First-principles data

Compound	Symmetry	System	Functional	Remark	Result
NbN	P-6m2	Si migration by the vacancy mechanism, on N's site, paired with a vacancy of N	HSE06 on r2SCAN geometries	not checked against measurements; a hybrid on so coarse a k-mesh is unreliable in a metal; activation energies built on it missed their lab check	Em in the (001) plane 4.10 eV
aqueous cleavage of the Si-N bond of Si(NH2)2(OH)-NHSiH3 (a cluster model of silicon nitride) by water (helped by NH4⁺)	-	3 further explicit waters, etchant at 1 mol/L, associative path	r2SCAN-D4/SMD//B3LYP-D4	this method missed its lab check	relative Gibbs energy of TS4 (Si-N bond breaking, 25 °C, separated reactants set to zero) -0.9 kJ/mol; ΔG(separated reactants → product complex) at 25 °C -70.0 kJ/mol
amorphous HfO2 with 6.7 OH per 100 Å² of surface	-	reaction [C4H9S]* + Ru(tmm)(CO)3 → [C4H9S]Ru(tmm)(CO)2* + CO (Ru(tmm)(CO)3 = tricarbonyl(trimethylenemethane)ruthenium) at a full inhibitor layer of butanethiol (bound by BuSH + OH* → C4H9S* + H2O; 3.3 per nm²), 1.19 nm² cell, gas at 10 Pa	transition-state theory on optB88-vdW//r2SCAN+rVV10	not checked against measurements; an unconfirmed saddle; one patch of a glass that a learned potential made; with estimated vibrations	Arrhenius activation energy of the reaction from the adsorbed state at 250 °C 1.57 eV; log10(k/s⁻¹) from the adsorbed state at 250 °C -1.4; log10 of the reverse rate constant in s⁻¹ at 250 °C 7.1; log10 of the fraction of impinging molecules that react at 250 °C -12.0
clean ruthenium (0001) versus OH-terminated amorphous SiO2 (4.1 OH/nm²)	-	initial uptake of (tert-butylimido)tris(dimethylamido)tantalum after the inhibitor aniline (100 Pa; a layer with a one-molecule gap in each cell wherever it stays), precursor at 10 Pa	transition-state theory on r2SCAN+rVV10 (no better than guessing on published processes)	this method missed its lab check on sticking probabilities; first steps on ideal surfaces, not a film's selectivity; one patch of a glass that a learned potential made; the slab has a lower form; this approach missed its lab check on selectivity; uptake on Ru(0001) may be too high	lg of the substrate-to-substrate uptake rate ratio, Ru(0001) divided by SiO2, T = 150 °C 0.0; lg of the substrate-to-substrate uptake rate ratio, Ru(0001) divided by SiO2, T = 250 °C 0.0; lg of the substrate-to-substrate uptake rate ratio, Ru(0001) divided by SiO2, T = 350 °C 0.1
TiN(111), with a full layer of O in the places of the next N, and H on one O in three, carrying the product of Mo(CO)6 → Mo(CO)5* + CO	-	reaction Mo(CO)5* + H2 → Mo(CO)4(H2)* + CO, 0.93 nm² cell, gas at 10 Pa	transition-state theory on rev-vdW-DF2//r2SCAN+rVV10	not checked against measurements; the ligand could probably leave far faster unaided; the precursor's own reaction is doubtful; the saddle may be that of another motion	log10 of the net rate per site in s⁻¹ at 150 °C, for this reaction in the absence of competing ones -7.7; log10 of the net rate per site in s⁻¹ at 250 °C, for this reaction in the absence of competing ones -5.1; log10 of the net rate per site in s⁻¹ at 350 °C, for this reaction in the absence of competing ones -3.3; log10 of the net rate per site in s⁻¹ at 450 °C, for this reaction in the absence of competing ones -2.0
clean Cu(111) surface	-	reaction HfCp(NMe2)3 → C11H22HfN3* + H* (by C-H scission; HfCp(NMe2)3 = (cyclopentadienyl)tris(dimethylamido)hafnium) at a full inhibitor layer of methanethiol (bound by MeSH → CH3S* + ½ H2; 6.1 per nm²), less one molecule per cell,, 1.48 nm² cell	r2SCAN+rVV10	an unconfirmed saddle; the inhibitors move aside, over an unknown barrier	Bader charge on the reacting Cu atom in the transition state 0.08 e; Bader charge on the reacting C atom in the transition state 0.57 e; Bader charge on the reacting H atom in the transition state -0.23 e
beta-Si3N4	P63/m, hexagonal	C incorporated on the Si sublattice, in its lowest form at each charge	HSE06	the supercell may bias an open shell's anisotropy; not checked against measurements	Fermi level above EV at which the stable charge state changes between +1 and 0, for a hydrostatic volume change of -1.5% 0.257 eV; Fermi level above EV at which the stable charge state changes between +1 and 0, for a hydrostatic volume change of +1.5% 0.575 eV; defect level E(+1/0) − Ev, (001) biaxial strain of +2% 1.136 eV; thermodynamic transition level (+1/0) relative to the valence band maximum, uniaxial stress along [100] giving -1% strain, energetically preferred orientation 0.389 eV; thermodynamic transition level (+1/0) relative to the valence band maximum, uniaxial stress along [100] giving +1% strain, energetically preferred orientation 0.557 eV
[MoF6]³⁻(aq)	-	octahedral, quartet	ωB97M-V/SMD//B3LYP-D4 with no outer waters	-	HOMO energy level (E_HOMO) -6.415 eV; ε_LUMO (orbital may be diffuse) 1.127 eV; continuum-model energy of solvation -1860.3 kJ/mol; electric dipole moment μ (centre-of-mass origin) 0.00 D
Cl-covered Pt(111) at a coverage of 7.5 Cl atoms/nm², starting from the clean surface	-	reaction Cl(g) → Cl(surface), 0.80 nm² cell	r2SCAN+rVV10	this method missed its lab check; r2SCAN+rVV10's magnetism here may be an artefact	mean energy change of the reaction on going from zero to this coverage -2.81 eV
the gas-phase addition OsO4 + HCl → OsO3(OH)Cl	-	-	transition-state theory with Eckart tunneling on ωB97M-V//ωB97X-D3(BJ)	not checked against measurements; may be far slower at low pressure	log10 of the fraction of collisions leading to reaction at 100 °C (high-pressure limit) -16.2; log10 of the fraction of collisions leading to reaction at 200 °C (high-pressure limit) -13.5; log10 of the fraction of collisions leading to reaction at 300 °C (high-pressure limit) -11.7; log10 of the fraction of collisions leading to reaction at 400 °C (high-pressure limit) -10.4
L10 CuAu	-	-	TASK	not checked against measurements; the lattice has imaginary phonons at 295 K in one or more functionals	ballistic-limit conductance per cross-sectional area, current crossing the (001) plane 0.864 ×10¹⁵ S/m²; ballistic-limit conductance per cross-sectional area, current crossing the (100) plane 1.02 ×10¹⁵ S/m²; ballistic-limit conductance per cross-sectional area, current crossing the (110) plane 0.970 ×10¹⁵ S/m²; ballistic-limit conductance per cross-sectional area, current crossing the (101) plane 0.930 ×10¹⁵ S/m²; ballistic-limit conductance per cross-sectional area, current crossing the (111) plane 0.982 ×10¹⁵ S/m²; average Sharvin conductance per unit area over all plane orientations 0.955 ×10¹⁵ S/m²
splitting of chemisorbed CH3CH(CH3)NCH into adsorbed CH3C(CH3)NCH and a hydrogen adatom on Si-terminated CoSi2(111)	-	-	rev-vdW-DF2	not checked against measurements	ΔEr (each adsorbed species calculated separately) 0.35 eV